one added water molecule (whole or as two hydroxyls) in amorphous In-Ga oxide (In:Ga = 1:2); HSE (remark: a learned potential made the glass; not checked against measurements, and a related check on crystals missed); standard deviation over sites beside voids of the energy as two hydroxyls less that as the whole molecule: 0.52 eV